* InMo3Te3 in P63/m: r2SCAN+rVV10 calculated energy band gap 0.00 eV [observed: band gap = 0 eV (a metal, no gap)]